compound & symmetry & case & theory & remark & heat of formation [eV per atom] \\
\hline
Ti$_2$V$_3$Pd & R$\bar{3}$m & - & MACE-MPA-0 (machine-learned potential) & - & -0.1 \\
Ti$_4$Al$_3$Ag & I4/mmm & - & r²SCAN & - & -0.3 \\
ordered Mg$_{0.5}$Cd$_{0.5}$O & Pmmn & - & RPA@r2SCAN & - & -2.1 \\
SrRu$_2$GeAs & I4mm & - & vdW-DF3-opt1 & - & -0.6 \\
Ca$_4$N$_2$HBr & R$\bar{3}$m & - & r²SCAN & - & -1.3 \\
EuAg$_2$Zn$_2$ & I4/mmm & - & SevenNet-l3i5 (machine-learned potential) & - & -0.3 \\
TiNbP2 & R3m & - & MACE-MPA-0 (machine-learned potential) & - & -1.0 \\
Hg2Zn2S3Se & P3m1 & - & DFT-LDA & - & -0.6 \\
ordered InP$_{0.4}$As$_{0.6}$ & Imm2 & - & AM05 & doubtful: it includes the strain energy of another functional's geometry & -0.2 \\
Ge$_3$PbC$_4$ & Pm & - & SOGGA & - & 0.9 \\
Ba3CaIr2Ag2N2 & Fmmm & - & LAK & doubtful: it includes the strain energy of another functional's geometry & -0.5 \\
CaZn$_3$O$_4$ & R$\bar{3}$m & - & r²SCAN & - & -1.9 \\
LaAgZnAl2 & Imm2 & - & BEEF-vdW & - & -0.4 \\
AlSc2In & P4/mmm & - & GGA-PBEsol & - & -0.5 \\
V3PtN & Pm-3m & - & SevenNet-0 (machine-learned potential) & - & -0.8 \\
Hf2Zr2N3 & I4/mmm & - & MACE-MPA-0 (machine-learned potential) & - & -1.6 \\
Cs$_2$RbCdF$_6$ & C2/m & - & DFT-LDA & doubtful: it includes the strain energy of another functional's geometry & -2.5 \\
ordered KMgAs$_{0.5}$P$_{0.5}$ & P4mm & m/n superlattice, m = 1, n = 1 & r²SCAN & - & -0.8 \\
V$_5$Pt$_3$ & P$\bar{4}$m2 & - & PET-MAD-S 1.6 (machine-learned potential) & - & -0.5 \\
Rb2YH5 & I4mm & - & GGA-PBEsol & - & -0.1 \\
CsRbLi4AsP & Pmm2 & - & r2SCAN+rVV10 & - & -0.7 \\
ordered AlP$_{0.4}$As$_{0.2}$Sb$_{0.4}$ & R3m & - & HSE & - & -0.5 \\
ReB2-type RuB$_2$ & - & - & RPA@r2SCAN & - & -0.2 \\
ordered PbSbO$_2$I$_{0.5}$Br$_{0.5}$ & Pm & - & DFT-LDA & doubtful: it relaxed to a cell whose proportions differ from the given one's by over 8% & -1.3 \\
V$_2$MoP$_3$ & R32 & - & vdW-DF-cx & doubtful: it includes the strain energy of another functional's geometry & -0.8 \\
SbAsOS$_2$ & Cmc2$_1$ & - & DFT-LDA & doubtful: it includes the strain energy of another functional's geometry & -0.6 \\
Cu$_2$PSe$_4$ & I$\bar{4}$2m & - & GGA-PBEsol & - & -0.1 \\
ScPt$_5$P & P4/mmm & - & r2SCAN+rVV10 & - & -0.9 \\
VFe$_2$Al & Fm$\bar{3}$m & - & DFT-LDA & doubtful: it includes the strain energy of another functional's geometry & -0.5 \\
BaSBr & Immm & - & MS2 & doubtful: it includes the strain energy of another functional's geometry & -2.0 \\
NiPtAl2 & P4/mmm & - & LAK & - & -0.8 \\
BaSnSeO$_6$ & P312 & - & r²SCAN & - & -1.7 \\